Simulation summary

- GaAlAs2 (Pmc21), neutral Al-on-Ga antisite, 32-atom cell, from the pure elements: DFT (r2SCAN) (remark: doubtful: it includes the strain energy of another functional's geometry) defect formation enthalpy ΔH<sub>f</sub> -0.4 eV
- B<sub>2</sub>S<sub>2</sub>Te, point defect V<sub>Te</sub> (q = 0) in a sheet, 35-atom cell, from the pure elements: MACE-MPA-0 (machine-learned potential) defect formation enthalpy ΔH<sub>f</sub> 0.5 eV
- B<sub>6</sub>PN<sub>5</sub> (P31m), point defect V<sub>B</sub> (q = 0) (next to 3 N), 36-atom cell, from the pure elements: r²SCAN+rVV10 defect formation enthalpy ΔH<sub>f</sub> 3.9 eV
- TiCoGa5 (P4/mmm), neutral Ga interstitial, 28-atom cell, from the pure elements: PET-OMat-S (machine-learned potential) defect formation enthalpy ΔH<sub>f</sub> 2.3 eV